First-principles data

Zn2InAl3O8 (P1), Ga atom occupying an Al lattice site (Ga_Al) (site 3 of 3), 1 in 6
functional: HSE06@PBE
calculated width of the largest electronic gap close to E_F: 3.970 eV
calculated energy separation between the highest filled and lowest empty states: 3.970 eV

Cd4HgZnS6 (P3m1), neutral vacancy on the S sublattice (V_S) (site 1 of 6), 36-atom cell
functional: r²SCAN+D3(BJ)-ATM
calculated width of the largest electronic gap close to E_F: 1.130 eV
calculated energy separation between the highest filled and lowest empty states: 1.130 eV

BaMnO3 (R3m), S atom occupying an O lattice site (S_O) (site 3 of 3), 1 in 18
functional: DD-RSH-CAM
calculated width of the largest electronic gap close to E_F: 2.048 eV
calculated energy separation between the highest filled and lowest empty states: 2.048 eV
total magnetic moment per cell: 6 Bohr magnetons
maximum spin magnetic moment on a single atom: 3.196 Bohr magnetons

Cd2STe (Pmn21), neutral vacancy on the Cd sublattice (V_Cd) (next to 3 S and 1 Te), 32-atom cell
functional: DFT (PBEsol)
calculated width of the largest electronic gap close to E_F: 0.701 eV
calculated energy separation between the highest filled and lowest empty states: 0.000 eV

K2NiF4-type Ba2ZrO4, Si atom occupying an O lattice site (Si_O) (next to 1 Zr), 1 in 20
functional: DFT (PBEsol)
calculated width of the largest electronic gap close to E_F: 1.425 eV
calculated energy separation between the highest filled and lowest empty states: 0.000 eV

GaAl3As4 (P3m1), neutral Al vacancy (site 6 of 6), 64-atom cell
functional: hybrid DFT (HSE06)
remark: doubtful: the moment doesn't fit the electron count, so bands are partly filled on this k-mesh
calculated width of the largest electronic gap close to E_F: 0.921 eV
calculated energy separation between the highest filled and lowest empty states: 0.000 eV
total magnetic moment per cell: 1.5 Bohr magnetons
maximum spin magnetic moment on a single atom: 0.297 Bohr magnetons
observed: undoped Ga0.25Al0.75As (alloy, F-43m): band gap = 2.0 eV (300 K, indirect, Schottky barrier photoresponse)

AgGaTe2 (I-42d), Hf substituting for Ag, 1 in 8
functional: hybrid DFT (HSE06)
remark: doubtful: the moment doesn't fit the electron count, so bands are partly filled on this k-mesh
calculated width of the largest electronic gap close to E_F: 0.923 eV
calculated energy separation between the highest filled and lowest empty states: 0.000 eV
total magnetic moment per cell: 0.750 Bohr magnetons
maximum spin magnetic moment on a single atom: 0.440 Bohr magnetons
observed: undoped AgGaTe2 (chalcopyrite, I-42d): band gap = 1.32 eV (298 K, direct)

double perovskite La2NiPtO6, neutral vacancy on the La sublattice (V_La), 40-atom cell
functional: DFT (r2SCAN)
calculated width of the largest electronic gap close to E_F: 1.042 eV
calculated energy separation between the highest filled and lowest empty states: 0.022 eV

chalcopyrite MgSiP2, Re atom occupying a Mg lattice site (Re_Mg), 25% Re
functional: r²SCAN+D3(BJ)-ATM
calculated width of the largest electronic gap close to E_F: 0.252 eV
calculated energy separation between the highest filled and lowest empty states: 0.000 eV
observed: undoped MgSiP2 (chalcopyrite, I-42d): band gap = 2.03 eV (298 K, pseudodirect, E perpendicular to c, photoconductivity)

Na3Ca3InP4 (P63mc), neutral vacancy on the Ca sublattice (V_Ca), 44-atom cell
functional: r²SCAN+D4
calculated width of the largest electronic gap close to E_F: 1.341 eV
calculated energy separation between the highest filled and lowest empty states: 0.000 eV

double perovskite Sr2InNbO6 (P21/c), Ge atom occupying a Nb lattice site (Ge_Nb), 1 in 4
functional: hybrid DFT (HSE06)
calculated width of the largest electronic gap close to E_F: 4.196 eV
calculated energy separation between the highest filled and lowest empty states: 0.675 eV
total magnetic moment per cell: 1 Bohr magnetons
maximum spin magnetic moment on a single atom: 0.237 Bohr magnetons

Ag4Te11SI4 (P1), far pair
functional: hybrid DFT (HSE06)
calculated width of the largest electronic gap close to E_F: 1.836 eV
calculated energy separation between the highest filled and lowest empty states: 1.836 eV
pairwise interaction energy ΔE_int (positive = repulsive): -0.036 eV

Ag2In2GeO6 (C2/m)
functional: DFT (r2SCAN)
calculated width of the largest electronic gap close to E_F: 0.992 eV
calculated energy separation between the highest filled and lowest empty states: 0.992 eV

Rb2Zn3O4 (C2/c), neutral vacancy on the O sublattice (V_O) (site 1 of 2), 36-atom cell
functional: DFT (r2SCAN)
calculated width of the largest electronic gap close to E_F: 2.026 eV
calculated energy separation between the highest filled and lowest empty states: 2.026 eV

spinel MgIn2Se4
functional: DFT (PBEsol)
calculated width of the largest electronic gap close to E_F: 0.846 eV
calculated energy separation between the highest filled and lowest empty states: 0.846 eV

SrCa2Te3 (P-3m1), P atom occupying a Te lattice site (P_Te) (next to 6 Ca), 8.33% P
functional: DSH
remark: doubtful: the run may have ended in a false, metastable or unconverged electronic or spin state
calculated width of the largest electronic gap close to E_F: 2.094 eV
calculated energy separation between the highest filled and lowest empty states: 0.000 eV
total magnetic moment per cell: 0.500 Bohr magnetons